Calculated properties

Task: estimate the LAK on r²SCAN geometries result for an O atom (bonded to 3 In and 1 Zn; 3.21 Å from the defect) at an O vacancy holding two H (charge +2; as one H on metal and a hydroxyl; the missing O was bonded to 2 In and 1 Ga; nearest metals Ga at 1.8 Å, In at 2.3 Å, In at 2.4 Å, Ga at 3.2 Å and In at 3.4 Å) in a-InGaZnO4 at a low density of 5.24 g/cm³ (remark: such values missed their lab check; a learned potential made the glass; the sign means little, as η is near 1).
Answer: ¹⁷O QCC (C_Q) -2.11 MHz